[rev-vdW-DF2] Mo1 S4 Ta1 (No. 187), As at the S position (AsS) (next to 3 Ta), 1 of 16 replaced: density of states within about 0.4 eV of the Fermi level = 0.367 states/eV per atom
[r²SCAN+rVV10] Ge1 Sb4 Se4 Sn1 Te4 (No. 8), sheet, 1-layer (remark: doubtful): ionization energy = 5.03 eV
[DFT-LDA] tetragonal rutile vanadium(IV) oxide, (001) surface plane, thickness t = 7.1 Å: density of states within about 0.2 eV of the Fermi level = 0.619 states/eV per atom, spin polarisation near the Fermi level = 46.22 %, largest spin moment on one atom = 0.748 μB
[DFT (PBE)] ordered Si1.5Ge0.5C (No. 119) (remark: doubtful: it includes the strain energy of another functional's geometry): formation energy = 0.19 eV per atom
[DFT (PBE)] lithium zinc nitride (No. 216), neutral N self-interstitial (N(i)), cell size N_atoms = 48: net spin moment of the cell = 1.074 μB, largest spin moment on one atom = 0.319 μB
[PET-MAD-S 1.6 (machine-learned potential)] B1 C1 La1 (No. 107), Ca at the La position (CaLa), 1 of 8 replaced: substitution energy = 1.47 eV
[TPSS] CoNi2Fe3 (P3m1): density of states within about 0.4 eV of the Fermi level = 0.800 states/eV per atom, spin polarisation near the Fermi level = -59.96 %, largest spin moment on one atom = 2.791 μB
[DFT-LDA] Sr2N (R-3m), (11-20) surface, 7.6 Å film (remark: doubtful: it includes the strain energy of another functional's geometry): surface energy = 0.85 J/m²
[rev-vdW-DF2] rhombohedral graphite (carbon), substitutional B atom (BC), B doping level: 3.12%: lattice constant a = 2.478 Å, lattice constant c = 9.882 Å, mean distance from the doped site to its 3 nearest neighbours = 1.492 Å, change in volume per atom = 0.677 %
[r2SCAN meta-GGA] Co1 Ni1 Si4 (No. 166), (10-10) surface plane, thickness t = 5.4 Å: density of states within about 0.2 eV of the Fermi level = 0.403 states/eV per atom
[r2SCAN meta-GGA] CoNiSi2 (Pmn21), (010) surface, 10.3 Å film (remark: doubtful: it includes the strain energy of another functional's geometry): surface energy = 2.86 J/m²
[r2SCAN meta-GGA] C5 Hf1 Nb2 Ta2 (No. 44), (010) surface plane, thickness t = 9.0 Å (remark: doubtful: the k-mesh, or the interpolation on it, may be too coarse): density of states within about 0.2 eV of the Fermi level = 0.268 states/eV per atom
[DFT (PBE)] As3 Cs1 Cu4 (No. 123), Se at the As position (SeAs) (8-fold site), 1 of 12 replaced: density of states within about 0.4 eV of the Fermi level = 0.526 states/eV per atom
[DFT (PBEsol)] Co1 Mn1 (No. 221), (110) surface plane, thickness t = 4.0 Å: magnetic moment = 1.92 μB per atom
[PBE+D3(BJ)] Se4 Sn1 V1 (No. 10), sheet, 2-layer: density of states within about 0.2 eV of the Fermi level = 0.485 states/eV per atom, spin polarisation near the Fermi level = 56.49 %, largest spin moment on one atom = 0.959 μB
[DFT (PBEsol)] MnCoSi (Pnma), (001) surface, 13.6 Å film: density of states within about 0.2 eV of the Fermi level = 0.813 states/eV per atom, spin polarisation near the Fermi level = -41.94 %, largest spin moment on one atom = 3.257 μB